initially bare MgO(100), then modified (O replaced by 2 Cl: 2.8 per nm²), recoil ejection of Mg from the surface, kick along the outward normal to the Mg atom, which has 1 Mg-O and 3 Mg-Cl bonds to the surface and lies 0.40 Å below the highest atom, 1.41 nm² cell at 0 K
functional: r2SCAN molecular dynamics
remark: not checked against measurements
estimated final outward KE of ejected Mg following a recoil of 11.14 eV: 0.54 eV
estimated final outward KE of ejected Mg following a recoil of 14.07 eV: 3.58 eV